Calculated properties

DD-PBE0 on HSE06 geometries gives the Li-Ag pair (Li_Zn–Ag_Zn) in ZnO (zinc(II) oxide) (charge 0, spin 1, about Cs symmetry, nucleus: Zn with 4 O at 1.92 to 2.01 Å, 3.34 Å from the atom with the most spin, mean of 2 alike) a net spin on the atom (in its Voronoi cell) of 0.004 electrons.
DD-r²SCAN gives the Mg-Ca pair (Mg_Ga–Ca_Ga) in beta-gallium(III) oxide (minimum-energy configuration at every charge state) (remark: the pair may not be bound; the supercell may bias an open shell's anisotropy; not checked against measurements) a slope of the formation energy with tensile biaxial strain in the (001) plane (charge -1, Fermi level at the valence band top) of -326 meV/% and a slope of the formation energy with tensile strain under uniaxial stress along [100] (charge -1, Fermi level at the valence band top) of -71 meV/%.
LDA on PBEsol geometries predicts that Ti48C12N40 with an amorphous structure (quenched from the melt) (remark: some light atoms bonded to each other; a learned potential made the glass) has a density of states at the Fermi level of 0.40 states/(eV atom).
PBEsol gives wurtzite ZnO doped with 8.33% Cd on the cation sites ((0001) film, +3% biaxial strain, Zn44Cd4O48 SQS cell, homogeneous polarization switching via the h-BN-like structure) (remark: the same calculation in r2SCAN+rVV10 missed its lab check; real films switch at far lower fields) an intrinsic coercive field from the path's steepest slope (forward) of 15.2 MV/cm and an intrinsic coercive field from the path's steepest slope (backward) of 15.2 MV/cm.
HSE06 gives Sb at the Si position (Sb_Si) in sinoite (disilicon dinitride oxide) (overall spin moment 0 μB when the defect charge is -1, 1 μB when it is -2) (remark: one charge is never the lowest (negative U); the same atoms are lower as another defect; such values missed their lab check) a relaxation energy (charge -1, from the geometry of charge -2) of 1.70 eV, a Huang Rhys factor (charge -1, from the geometry of charge -2) of 57, an effective phonon energy (charge -1, along the -1/-2 configuration coordinate) of 26 meV, a relaxation energy (charge -2, from the geometry of charge -1) of 1.53 eV, a Huang Rhys factor (charge -2, from the geometry of charge -1) of 37 and an effective phonon energy (charge -2, along the -1/-2 configuration coordinate) of 37 meV.
HSE06 on r²SCAN geometries predicts that an O atom (bonded to 1 Ga and 2 Zn; 3.15 Å from the defect) at an O vacancy with one H 4.2 Å away (charge -1; as H on metal; the missing O was bonded to 1 In and 3 Zn; the metals nearest to the vacant site are Ga at 1.5 Å, In at 1.8 Å, Zn at 2.5 Å, Zn at 2.6 Å and Zn at 3.3 Å) in amorphous 1:1:4 indium-gallium-zinc oxide (remark: such values missed their lab check; a learned potential made the glass; metals trap two of the electrons, and in HSE06 such forms are almost never as stable as charge +1) has a quadrupole coupling C_Q of ¹⁷O of 5.04 MHz.
rev-vdW-DF2 predicts that the reaction Cu(hfac)(cod)* → Cu(cyclo[CCH2CH2CHCHCH2CH2CH])(hfac)* + H* on Al-terminated θ-CuAl2(001) precovered with 21.9 Cu per nm² (1.83 nm² cell, cod: 1,5-cyclooctadiene, hfac: hexafluoroacetylacetonate) (remark: this method missed its lab check on clean surfaces' barriers; the surface itself rearranges; counts from the reactant's rearranged layer; the layer is metastable; the clean surface was searched harder than the layer; it binds differently on the clean surface) has an energy of the transition state less that on the clean surface, both relative to the gas of 0.48 eV.
DD-PBE0 on HSE06 geometries gives the Si-N pair (Si_Ga–N_P) in GaP (gallium(III) phosphide) (charge 0, spin 1/2, about Cs symmetry, nucleus: Ga with 4 P at 2.35 to 2.42 Å, 4.08 Å from the atom with the most spin) (remark: probably depends on the cell's size; rough, as it's sensitive to the k-mesh; the isotropic part lacks core polarization) an isotropic ⁶⁹Ga hyperfine coupling a of 76.7 MHz and an axial ⁶⁹Ga hyperfine coupling b (A∥ = a + 2b) of 2.57 MHz.
ωB97M-V//ωB97X-D3(BJ) gives gaseous SeCl(OtBu) (name: (tert-butoxo)chloroselenium) a Se 4p share of the orbital emptied by vertical ionization of 74 %, a Cl 3p share of the orbital emptied by vertical ionization of 14 %, a O 2p share of the orbital emptied by vertical ionization of 6 % and a root-mean-square radius of the orbital emptied by vertical ionization of 1.7 Å.
r2SCAN predicts that an O atom (bonded to 3 Ga; 3.09 Å from the defect) at an O vacancy (charge +2; the missing O was bonded to 3 Ga; nearest metals Ga at 2.1 Å, Ga at 2.5 Å, Ga at 2.8 Å, Ga at 3.1 Å and Ga at 3.2 Å) in amorphous ternary oxide containing indium and gallium in a mole ratio of 1 to 5 (remark: not checked against measurements; a learned potential made the glass; without the cell's charged background, about 0.2 eV higher per unit of positive charge; with the core hole its sign may differ) has an initial-state O 1s binding-energy shift (relative to its element's mean in the defect-free film) of 0.12 eV and an initial-state O 1s binding-energy shift (relative to the same atom without the defect) of 0.24 eV.
PBEsol on HSE06 geometries predicts that the O-O pair (O_i–O_i) in HfO2 (hafnia) (Pca2_1, no. 29) (charge -1, spin 1/2, about C1 symmetry, nucleus: O with 1 O at 2.01 Å and 3 Hf at 2.05 to 2.47 Å, part of the defect and with the most spin) (remark: this charge is never the stable one; the electron may be partly the host's own) has an isotropic ¹⁷O hyperfine coupling a of -39.9 MHz, an axial ¹⁷O hyperfine coupling b (A∥ = a + 2b) of -75.0 MHz, a quadrupole coupling eQVzz/h of ¹⁷O of -6.48 MHz and a net spin on the atom (in its Voronoi cell) of 0.468 electrons.
DD-PBE0 on r²SCAN geometries predicts that aluminum interstitial in amorphous As2Se3 (EF = E_CBM − Eg/2) (remark: the same calculation in r2SCAN missed its lab check; a learned potential made the glass; the guest binds to a flaw of the glass in some cells) has a most stable charge state of 1 e.